Relaxed structures from a DFT study of the gas-phase ligand exchange MoH2(EtCp)2 + SiH3N(CH3)2 → MoH(N(CH3)2)(EtCp)2 + SiH4

They can include metastable forms and fragments. Learned potentials proposed many of the starting structures.

A free molecule (16 C, 25 H, 1 Mo and 1 N atoms, singlet), relaxed in ωB97X-D3(BJ):
43
pbc="F F F"
Mo -0.331 0.136 -0.67
C 2.574 2.158 1.643
H 2.01 1.334 2.103
H 2.129 3.111 1.971
H 3.605 2.124 2.029
C 2.564 2.028 0.124
H 3.082 1.108 -0.177
H 3.119 2.869 -0.329
C 1.194 2.024 -0.489
C 0.902 1.723 -1.845
H 1.636 1.503 -2.618
C -0.513 1.912 -2.033
H -1.033 1.864 -2.986
C -1.096 2.253 -0.78
H -2.137 2.504 -0.584
C -0.026 2.297 0.174
H -0.13 2.541 1.228
C -3.391 -0.894 1.739
H -3.761 -1.217 2.724
H -4.27 -0.72 1.098
H -2.864 0.065 1.863
C -2.46 -1.945 1.141
H -1.64 -2.17 1.84
H -3.016 -2.89 1.002
C -1.866 -1.572 -0.192
C -2.403 -0.656 -1.152
H -3.302 -0.058 -1.024
C -1.582 -0.715 -2.319
H -1.766 -0.188 -3.252
C -0.515 -1.647 -2.085
H 0.256 -1.954 -2.788
C -0.721 -2.165 -0.779
H -0.07 -2.876 -0.273
C 1.299 -1.257 1.578
H 0.969 -2.326 1.587
H 2.308 -1.25 2.041
H 0.619 -0.703 2.241
N 1.324 -0.676 0.26
C 2.316 -1.329 -0.556
H 3.309 -1.338 -0.058
H 2.079 -2.397 -0.782
H 2.43 -0.813 -1.522
H -0.831 0.198 0.906
